Computed values

compound & functional & remark & result \\
\hline
Si(110)/Pt2Si interface, with segregated Ga & r²SCAN with HSE06 band edges & this method failed its lab check & n-SBH 0.68 eV; p-SBH 0.44 eV \\
HfSiS/1L PdSe2 contact & r²SCAN+rVV10 with HSE06 band edges & this method failed a lab check: a barrier's change between two contacts, against spectra & n-SBH 0.996 eV; p-SBH 1.249 eV \\
bcc W(110) on β-Lu2Si2O7(110) & r²SCAN+rVV10 with HSE06 band edges & this method failed a lab check: a barrier's change between two metals on one substrate & n-SBH 1.87 eV; p-SBH 4.86 eV \\
GaN covered by a-Si0.8Nb0.2O2.1 & r²SCAN with hybrid band edges & a learned potential made the glass; this method failed a lab check: barrier for electrons & conduction band offset ΔE_c (positive if lower in GaN) 2.368 eV \\
H-terminated diamond(111)/MgIn interface & r²SCAN with HSE06 band edges & this method failed its lab check & n-SBH 4.82 eV; p-SBH 0.48 eV \\
monolayer MoSi2N4 on ZrSiSe & r²SCAN+rVV10 with HSE06 band edges & this method failed a lab check: a barrier's change between two contacts, against spectra & n-SBH 1.326 eV; p-SBH 1.051 eV \\
WSi2 on Si(111), with segregated Bi & r²SCAN with HSE06 band edges & this method failed its lab check & n-SBH 0.41 eV; p-SBH 0.71 eV \\
SnO(001) covered by Rh(111) & r²SCAN+rVV10 with HSE06 band edges & - & n-SBH 0.09 eV \\
tetragonal YB4(100) on orthorhombic HfGeTe4(010) & r²SCAN+rVV10 with HSE06 band edges & this method failed a lab check: a barrier's change between two metals on one substrate & n-SBH 0.24 eV; p-SBH 0.41 eV \\
GaN covered by a-Hf0.5Si0.5O1.22N0.52 & r²SCAN with hybrid band edges & a learned potential made the glass; this method failed a lab check: barrier for electrons & conduction band offset ΔE_c (positive if lower in GaN) 2.197 eV \\
NiSi0.5Ge0.5(010) ∥ Si0.5Ge0.5(001) interface & HSE & an idealized interface; the same calculation in r2SCAN failed its lab check & n-type Schottky barrier height 0.73 eV; valence-band Schottky barrier 0.19 eV \\
Fm-3m TaN(100) on P-62m SrP(10-10) & r²SCAN+rVV10 with HSE06 band edges & this method failed a lab check: a barrier's change between two metals on one substrate & n-SBH 0.15 eV; p-SBH 0.99 eV \\